DFT results

NiIn3 [P42/mnm], (100) surface, 10.1 Å film | PBEsol | surface energy: 0.85 J/m2
Nb2W [I4/mmm], (001) surface, 4.9 Å film | PBEsol | surface energy: 2.70 J/m2